Calculations on aqueous [Ti(C2H3O2)(OH)3(H2O)] (distorted octahedral, singlet, ligand bound by 2 carboxyl O; ligand, in any protonation state: acetate) with B3LYP-D4/C-PCM with no outer waters yield a shortest distance from Ti to a coordinated carboxyl O atom of 2.111 Å, a longest bond distance between Ti and a carboxyl O of the ligand of 2.189 Å, a titanium–hydroxide bond length of 1.828 Å and a d(Ti–OH2) of 2.266 Å.
With B3LYP-D4/C-PCM with no outer waters, we obtain for [Ti(C4H5NO4)(OH)2(H2O)](aq) (distorted octahedral, singlet, ligand bound by 1 amine N and 2 carboxyl O; ligand, in any protonation state: iminodiacetate) a shortest distance from Ti to a coordinated carboxyl O atom of 1.962 Å, a longest bond distance between Ti and a carboxyl O of the ligand of 2.000 Å, a Ti–N(amine) bond length of 2.296 Å, a titanium–hydroxide bond length of 1.815 Å and a d(Ti–OH2) of 2.133 Å.